Computed values

[DFT (r2SCAN)] HfZr3N4 [Pm-3m], O substituting for N (next to 6 Zr), 1 in 32: D(E) averaged from about 0.4 eV below to about 0.4 eV above EF = 0.300 states/eV per atom